Ge$_{2}$SnTiO$_{6}$ [P4/mmm] by PBE → hole mass (harmonic mean over directions) 1.361 m_e
HfPtS2Se2 [P3m1], +2% uniaxial strain along [1-100], other dimensions held by GLLB-SC → hole mass (harmonic mean over directions) 1.320 m_e
HfZr3O8 [I-42m] by r²SCAN (remark: doubtful) → hole mass (harmonic mean over directions) 1.299 m_e
GeSi$_{5}$ [P3m1], +2% uniaxial strain along [0001], other dimensions held by GFN1-xTB (tight binding) → hole mass (harmonic mean over directions) 0.287 m_e, energy relative to the unstrained cell 4.173 meV/atom, uniaxial stress, positive in tension 2.938 GPa